AlMeCl2 adsorbed on bare Mo(110), coverage 0.89 per nm², reacted: split into AlCH3 (on Mo) and 2 × Cl (on Mo), 2 Al-Cl bonds opened by vdW-DF2 (remark: the same calculation in r2SCAN+rVV10 missed its lab check; counts from the monomer, though the vapour can be largely dimers; other products may be lower) -> energy change on reactive adsorption of the gas-phase molecule (negative if exothermic) -2.31 eV